First-principles data

Compound, Case, Functional, Remark, Energy of the heaped or upright form less the flat-lying form [eV]
"Rh_2 on O-terminated TiN(111), O filling every site of the next N layer", adsorbed without reacting with the surface, r²SCAN+rVV10, this method missed its lab check; rests on an intact structure that is metastable against reacting with the surface; an idealized termination, 0.97